Relaxed structures from a DFT study of an extra S atom in amorphous TiSi

They can include metastable forms, forms that only their symmetry keeps from distorting, and reference structures, such as a clean host or a free molecule. Many lattices were held, and may come from another functional. Learned potentials proposed many of the starting structures, and made any amorphous part.

A cell of the glass after its guest was taken out (54 Si and 54 Ti atoms), relaxed in r2SCAN:
108
Lattice="11.7049 -0.2435 0.2942 -0.2384 11.8014 0.0396 0.2898 0.0409 11.7197" pbc="T T T"
Si 2.239 2.234 0.113
Ti 4.761 0.979 0.222
Si 11.056 7.248 0.314
Ti 4.241 3.918 0.407
Si 8.848 2.568 0.575
Ti 10.32 4.788 0.741
Si 11.44 2.43 0.893
Si 5.274 6.295 0.862
Si 3.1 10.646 0.955
Ti 9.974 0.295 1.089
Si 0.714 6.159 1.333
Ti 9.169 8.276 1.309
Ti 7.246 4.799 1.429
Si 5.581 10.47 1.391
Ti 1.476 0.311 1.545
Si 3.023 5.856 1.457
Ti 4 8.359 1.554
Si 5.808 2.564 2.029
Ti 7.449 0.632 2.127
Si 3.397 2.111 2.149
Ti 1.083 8.82 2.05
Si 10.719 10.106 2.241
Ti 1.391 3.701 2.288
Si 6.767 7.623 2.255
Ti 7.977 9.967 2.79
Ti 9.549 2.775 3
Ti 4.892 0.414 3.207
Ti 8.731 6.099 3.296
Si 10.967 4.952 3.423
Ti 4.955 6.254 3.415
Si 2.841 10.353 3.413
Si 11.619 1.281 3.498
Ti 1.557 6.192 3.686
Si 0.483 10.944 3.748
Si 9.582 -0.031 3.847
Ti 5.457 9.289 3.766
Ti 4.483 3.446 4.018
Si 6.911 4.508 4.017
Si 3.232 8.05 4.028
Ti 2.309 1.214 4.331
Si 6.842 1.935 4.301
Si 7.774 8.134 4.431
Ti 10.178 9.227 4.649
Si 6.693 11.303 4.778
Si 2.174 3.942 4.962
Si 9.128 4.305 5.142
Ti 11.45 3.15 5.239
Ti 1.254 9.002 5.187
Si 4.768 1.472 5.695
Si 5.192 5.149 5.656
Ti 9.054 1.709 5.786
Ti 10.812 6.398 5.759
Si 5.007 7.619 5.753
Ti 4.124 10.605 5.754
Ti 2.909 6.222 5.933
Ti 11.347 0.004 6.016
Ti 7.538 6.186 5.957
Ti 6.708 3.3 6.382
Si 8.788 10.672 6.445
Ti 6.688 9.195 6.549
Si 1.555 2.026 6.56
Si 9.043 8.175 6.662
Si 1.727 10.856 6.823
Ti 6.937 0.478 7.217
Ti 3.683 3.596 7.184
Si 1.089 7.506 7.194
Ti 0.858 4.689 7.348
Si 11.023 2.132 7.527
Ti 9.829 4.385 7.547
Ti 3.655 0.73 7.832
Ti 5.298 6.101 7.896
Ti 3.438 8.522 8.013
Si 5.128 10.406 8.133
Si 9.619 0.228 8.215
Si 7.455 4.84 8.217
Si 8.407 2.413 8.272
Ti 10.72 9.418 8.251
Si 10.781 6.624 8.448
Ti 0.574 0.284 8.512
Si 2.793 5.967 8.481
Ti 8.279 7.139 8.773
Si 1.641 2.511 8.914
Ti 6.052 2.923 9.146
Si 1.409 9.713 9.061
Si 5.889 8.169 9.195
Ti 7.648 10.171 9.162
Si 5.715 0.389 9.548
Si 4.296 4.642 9.684
Ti 1.074 7.223 9.799
Si 3.802 2.299 9.875
Si 11.169 4.874 9.924
Ti 10.779 2.283 10.111
Ti 8.726 4.093 10.299
Ti 8.101 0.971 10.417
Ti 6.497 5.578 10.448
Si 9.994 11.223 10.365
Ti 2.653 11.641 10.396
Si 9.459 8.717 10.465
Ti 1.777 4.48 10.668
Ti 3.965 6.944 10.67
Ti 4.939 9.994 10.769
Si 0.597 0.728 10.974
Si 2.555 9.009 11.143
Si 8.801 6.398 11.344
Si 6.818 2.955 11.512
Ti 6.983 8.288 11.516
Ti 11.745 9.695 11.488
Si 8.03 10.581 11.897

A cell of the glass with one added S atom (1 S, 54 Si and 54 Ti atoms), relaxed in r2SCAN:
109
Lattice="11.7049 -0.2435 0.2942 -0.2384 11.8014 0.0396 0.2898 0.0409 11.7197" pbc="T T T"
Ti 4.809 0.96 0.199
Ti 4.218 3.884 0.309
S -0.137 7.57 0.277
Si 8.888 2.683 0.528
Si 1.82 6.241 0.738
Si 11.444 2.586 0.767
Ti 10.459 5.013 0.762
Si 5.255 6.322 0.888
Si 3.081 10.631 0.947
Ti 9.995 0.461 1.08
Si 5.497 10.409 1.344
Ti 7.34 4.886 1.366
Ti 9.486 7.969 1.385
Ti 1.427 0.312 1.491
Ti 3.694 8.18 1.512
Ti 7.422 0.662 2.003
Si 5.816 2.622 2.023
Ti 1.024 8.977 1.963
Si 3.383 2.085 2.076
Ti 1.423 3.738 2.124
Si 7.016 7.549 2.124
Si 3.527 5.321 2.188
Si 10.601 10.191 2.158
Ti 7.99 9.952 2.649
Ti 9.445 2.83 2.987
Ti 4.862 0.412 3.173
Si 11.544 1.325 3.418
Si 11.037 4.857 3.43
Ti 8.796 6.089 3.38
Si 2.777 10.362 3.418
Ti 1.644 6.229 3.471
Ti 5.27 6.432 3.534
Si 11.142 7.249 3.569
Ti 5.439 9.312 3.647
Si 0.413 10.969 3.718
Si 9.468 0.04 3.773
Ti 4.405 3.551 3.921
Si 6.945 4.44 3.982
Si 3.288 8.069 4.071
Ti 2.245 1.282 4.252
Si 6.839 1.877 4.293
Si 7.552 8.094 4.369
Ti 10.021 9.266 4.577
Si 6.717 11.251 4.682
Si 2.124 3.984 4.972
Ti 1.1 8.842 5.034
Si 9.129 4.282 5.176
Ti 11.454 3.113 5.265
Si 4.704 1.498 5.635
Si 5.157 5.146 5.657
Ti 4.11 10.565 5.697
Ti 9.068 1.714 5.784
Si 4.936 7.727 5.813
Ti 2.852 6.255 5.925
Ti 10.75 6.334 5.895
Ti 11.297 0.007 5.975
Ti 7.523 6.167 5.962
Ti 6.669 3.286 6.359
Si 8.768 10.678 6.435
Si 1.546 2.011 6.526
Si 9.016 8.157 6.61
Ti 6.701 9.202 6.559
Si 1.606 10.756 6.679
Ti 6.903 0.478 7.148
Ti 3.649 3.602 7.186
Si 1.042 7.519 7.216
Ti 0.861 4.599 7.417
Si 11.023 2.098 7.521
Ti 9.826 4.354 7.569
Ti 3.586 0.645 7.762
Ti 5.297 6.124 7.881
Ti 3.427 8.517 8.009
Si 5.122 10.408 8.098
Si 9.587 0.23 8.21
Si 8.386 2.407 8.243
Si 7.434 4.857 8.193
Ti 10.67 9.379 8.258
Ti 0.544 0.214 8.454
Si 2.773 5.978 8.451
Si 10.755 6.597 8.516
Ti 8.272 7.165 8.743
Si 1.647 2.374 8.912
Si 1.38 9.714 9.009
Ti 6.066 2.939 9.141
Si 5.896 8.179 9.178
Ti 7.63 10.182 9.191
Si 5.677 0.408 9.498
Si 4.293 4.649 9.631
Si 3.831 2.267 9.82
Si 11.167 4.835 9.939
Ti 1.03 7.193 9.852
Ti 10.757 2.282 10.062
Ti 8.716 4.133 10.249
Ti 8.088 1.032 10.386
Ti 6.488 5.59 10.448
Si 9.969 11.246 10.373
Ti 2.625 11.657 10.375
Ti 1.79 4.409 10.487
Si 9.427 8.735 10.519
Ti 3.967 6.974 10.609
Ti 4.894 9.985 10.719
Si 0.577 0.747 10.914
Si 2.563 9.057 11.044
Si 8.8 6.438 11.262
Si 6.833 2.992 11.516
Ti 6.986 8.353 11.52
Ti 11.718 9.678 11.458
Si 2.52 2.253 11.758
Si 7.873 10.71 11.805
